DFT (PBEsol) run on Zr3AlC2 MAX phase, Mn(Zr) (6-fold site), substitution level 1/18 finished: ΔE_sub = 3.89 eV
DFT (PBEsol) run on monoclinic In4Ga3N7 [Cm], S(N) (site 6 of 7), substitution level 1/21 finished: ΔE_sub = 0.28 eV
DFT (PBEsol) run on A15-type V3Ge, Nb(Ge), substitution level 1/8 finished: ΔE_sub = 1.65 eV
DFT (PBEsol) run on AlB2-type MgB2 [P6/mmm], As substituting for Mg, 1 in 18 (remark: doubtful) finished: ΔE_sub = 2.18 eV
r2SCAN+SOC run on monoclinic Ca2Zn3In [Cm], Ag(In), substitution level 1/4 (remark: doubtful: it includes the strain energy of another functional's geometry) finished: ΔE_sub = 0.58 eV
r2SCAN meta-GGA run on monoclinic W3O8 [P2/c], Nb(W) (site 1 of 2), substitution level 1/12 finished: ΔE_sub = -2.55 eV
vdW-DF3-opt1 run on MgCu2-type lanthanum dialuminide, In(Al), substitution level 1/16 (remark: doubtful: it includes the strain energy of another functional's geometry) finished: ΔE_sub = 0.10 eV
PET-MAD-S 1.6 (machine-learned potential) run on C14 Laves phase ScTc2 [P63/mmc], Zr substituting for Sc, 1 in 12 finished: ΔE_sub = -0.09 eV